crystal; case; theory; remark; size of the vacuum-level shift from one face to the other [eV]
M-phase (P21/c) Hf0.5Zr0.5O2 (111) film with 5 layers of metal ions and vacuum on both sides; hafnium and zirconium occupying alternate planes, 3 NH3 added to each face of the 49 Å² cell; r2SCAN on r2SCAN+rVV10 geometries; "not checked against measurements; sensitive to the arrangement of H"; 0.00